selenium trioxide (space group P$\bar{4}$2$_1$c) (at p = 2 GPa) was studied in LAK, where its calculated minimum direct band gap equals 3.161 eV.

Sn$_3$Ge$_2$SiN$_8$ (space group R3m) (uniaxially strained by +0.5% along [1$\bar{1}$00]) was studied in HSE, where its calculated minimum direct band gap equals 2.008 eV, its harmonic average of the effective mass of holes over crystal directions equals 0.646 m0, its E$_{strained}$ − E$_{unstrained}$ equals 0.308 meV atom⁻¹ and its tension-positive uniaxial stress equals 1.943 GPa.

Within HSE, Zr3Ni4Sb2As2 (space group I-42m) is found to have a calculated minimum direct band gap of 1.370 eV.

In the lab, BaTiO3 (Pm-3m) shows a band gap of 3.41 eV (thermal gap from high-temperature equilibrium conductivity (above 600 C), conductivity minimum vs PO2). Within GGA-PBEsol, cubic BaTiO3 (space group Pm-3m) is found to have a calculated minimum direct band gap of 1.893 eV.

C$_{16}$H$_{10}$O$_4$S$_{10}$ (space group P$\bar{1}$) (at p = 1 GPa) was studied in LDA, where its calculated minimum direct band gap equals 0.561 eV.

Within MN12-SX, AgCd$_2$AlSe$_4$ (space group Cm) is found to have a calculated minimum direct band gap of 1.233 eV.

Within mBEEF, Ca$_2$Ti$_2$SnO$_8$ (space group C2/m) (uniaxially strained by -3% along [001]) is found to have a calculated minimum direct band gap of 3.664 eV.

Within rMS-RPBEl, Na$_2$CaBr$_4$ (space group I4/mmm) is found to have a calculated minimum direct band gap of 4.226 eV.